Computed values

solid Zr(C5H4tBu)2Cl2 (molecular crystal, space group P21, 2 formula units per primitive cell, hypothetical packing copied from the Ti analogue) was studied in r²SCAN+rVV10//rev-vdW-DF2 (remark: the same calculation in rev-vdW-DF2 missed its lab check on differences between like compounds), where its sublimation energy excluding zero-point and thermal contributions equals 144.0 kJ/mol and its Δ_subH at 298 K (approximated by static Δ_subE − 2RT) equals 139.0 kJ/mol.

C on Si's site in beta-Si3N4 (P63/m) (neutral, 1e20 defects/cm³, averaged over directions) was studied in PBEsol (partly with r²SCAN force constants) + T-matrix and Boltzmann transport (remark: the same calculation in r2SCAN missed its lab check; this method makes the pure crystal's conductivity far too high), where its lattice thermal conductivity (LTC) at T = 200 K equals 204 W/(m K), its lattice thermal conductivity (LTC) at T = 400 K equals 90.9 W/(m K) and its lattice thermal conductivity (LTC) at T = 600 K equals 58.0 W/(m K).

Within r2SCAN meta-GGA, the P_O defect in alpha-quartz silicon dioxide (P3221) (charge -1, atom: O with 2 Si at 1.59 to 1.64 Å, 3.0 Å from the defect) is found to have a ground-state q_Bader(O) of -1.63 e and an O Bader charge variation ΔQ with respect to the perfect lattice of -0.01 e.

Within DFT-LDA, a bilayer of α-In2Se3 (fourfold side up) on α-In2Se3 (fourfold side down) in AbBcA CaBbC stacking (stacking notation starts at the bottom, capitals mark anions) (remark: not checked against measurements) is found to have a VBM relative to the vacuum level above of -5.150 eV and a vacuum-aligned CBM (top-side vacuum reference) of -4.641 eV.